DFT results

When TlCu2NbS4 (space group Ama2) is calculated with r2SCAN, the calculated min. direct gap (incl. SOC) is 1.64 eV.
We ran r2SCAN+rVV10 on TlPbPS4 (space group Pnma) and found that its calculated min. direct gap (incl. SOC) is 2.08 eV.
When Cs2TlPaF8 (space group I-4m2) is calculated with r2SCAN, the calculated min. direct gap (incl. SOC) is 4.06 eV.
When BaPt3P2 (space group C2/m) is calculated with r2SCAN, the calculated min. direct gap (incl. SOC) is 0.06 eV.
We ran r2SCAN on Tutton salt Tl2Zn(SeO4)2·6H2O and found that its calculated min. direct gap (incl. SOC) is 4.36 eV.
We ran r2SCAN+rVV10 on Tl3SrGa3I8 (space group R-3m) and found that its calculated min. direct gap (incl. SOC) is 1.57 eV.
We ran r2SCAN+rVV10 on Sr3ScBi3 (space group C2/m) and found that its calculated min. direct gap (incl. SOC) is 0.89 eV.
When cubic antiperovskite Na3OI is calculated with r2SCAN, the calculated min. direct gap (incl. SOC) is 2.80 eV.